formula, space group, system, method, result, expt.
LaYTa2O8, P2, +1.2% shear strain between [010] and [001], r²SCAN, strain energy Es 0.397 meV/atom; shear stress τ 0.778 GPa, -
aluminum arsenide, Cmcm, -, HSE06, enthalpy of formation -0.28 eV atom⁻¹, AlAs (F-43m): formation enthalpy -27 kcal/mol